DFT results

Task: estimate the LC-ωPBE-D3(BJ)/SMD//B3LYP-D4 result for the breaking of the Y-O bond in a cluster model of Y2O3, YCl2(H2O)-OY(OH)2(H2O), by aqueous H2O2 along a pathway that preserves the latter's O-O bond (pathway with the entering group first bound to the metal, at 1 M etchant with 3 more explicit waters) (remark: this method missed its lab check; in ωB97M-V/SMD it lies below a neighboring minimum, so is no barrier from that side; includes the metal's uptake of water; the metal may hold too few waters; forms with a further bridge, which can be much lower, were left out).
Answer: free energy of the hydrogen-transfer transition state TS2 with respect to the isolated reactants at 25 °C -80.5 kJ mol⁻¹